{"formula": "CoMn2", "sg": "I4/mmm, #139", "xc": "DFT-r2SCAN", "net magnetic moment μ [μ_B/atom]": 0.0}
{"formula": "AuAgTe2Se2", "sg": "P2/c, #13", "xc": "r2SCAN+rVV10", "elastic shear modulus [GPa]": 19, "Young's modulus E [GPa]": 49}
{"formula": "Sc5GeTe4(310) surface", "sg": "I4/m, #87", "xc": "r2SCAN+rVV10", "WF [eV]": 3.5}
{"formula": "Ru2Sr3O7", "sg": "Cmc21, #36", "xc": "DFT-r2SCAN", "elastic shear modulus [GPa]": 63, "Young's modulus E [GPa]": 165}
{"formula": "HfSe2S", "sg": "P21/m, #11", "xc": "DFT-HSE06", "calculated E_g^dir [eV]": 1.47, "calculated E_g (with SOC) [eV]": 1.20}
{"formula": "ZnMg2SeS2", "sg": "Cmc21, #36", "case": "V_Zn^{0} defect", "xc": "DFT-r2SCAN", "change in net magnetic moment per vacancy [Bohr magnetons]": 0.00}
{"formula": "ordered Mg0.25Zn0.75Te(110) surface", "sg": "I-42m, #121", "xc": "HSE06, as a correction to r2SCAN+rVV10", "HSE06 ionization potential [eV]": 5.83, "depth of the HSE06 conduction band edge below the vacuum level at the most stable surface [eV]": 3.38}
{"formula": "Ca2Si5N8", "sg": "Cc, #9", "xc": "r2SCAN+rVV10", "elastic shear modulus [GPa]": 97, "Young's modulus E [GPa]": 245}